DFT results

[r2SCAN+rVV10] ordered CaTe₀.₈Se₀.₂ in Immm, orthorhombic, temp. 600 K: phonon frequency below which 50% of the heat is carried = 44 cm^-1, phonon frequency below which 90% of the heat is carried = 85 cm^-1
[DFT (r2SCAN)] Hf2N2Se in P63/mmc, at 600 K: phonon frequency below which 50% of the heat is carried = 96 cm^-1, phonon frequency below which 90% of the heat is carried = 177 cm^-1
[DFT (r2SCAN)] Ti3P-type Ta₃Si, temp. 300 K: phonon frequency below which 50% of the heat is carried = 64 cm^-1, phonon frequency below which 90% of the heat is carried = 129 cm^-1
[r2SCAN+rVV10] UP₂S₇ in Fddd, orthorhombic, temp. 600 K: phonon frequency below which 50% of the heat is carried = 24 cm^-1, phonon frequency below which 90% of the heat is carried = 56 cm^-1
[DFT (r2SCAN)] danburite (CaSi₂B₂O₈), temp. 300 K: phonon frequency below which 50% of the heat is carried = 80 cm^-1, phonon frequency below which 90% of the heat is carried = 268 cm^-1
[r2SCAN+rVV10] Bi₂MgBa₂ in Cmc2₁, orthorhombic, temp. 600 K: phonon frequency below which 50% of the heat is carried = 27 cm^-1, phonon frequency below which 90% of the heat is carried = 65 cm^-1
[DFT (r2SCAN)] copper sulfate in C2/c, monoclinic, temp. 300 K: phonon frequency below which 50% of the heat is carried = 50 cm^-1, phonon frequency below which 90% of the heat is carried = 185 cm^-1
[DFT (r2SCAN)] lanthanum orthoantimonate in P2₁/c, monoclinic, temp. 300 K: phonon frequency below which 50% of the heat is carried = 50 cm^-1, phonon frequency below which 90% of the heat is carried = 221 cm^-1